We ran HSE06 on r2SCAN+rVV10 geometries on 2H-MoSe2 (P63/mmc) with As on 6.25% of the Se sites (2.0×10²¹ cm⁻³) (bulk layered crystal, periodic array of neutral dopants, at the undoped r2SCAN+rVV10 lattice, no spin-orbit coupling) (remark: this method missed its lab check) and found that its optical effective mass along c of the undoped host in the rigid-band approximation at the same hole concentration is 1.57 m_0 and its m*_opt ⊥ c (rigid-band model of the undoped host at the same hole density) is 0.816 m_0.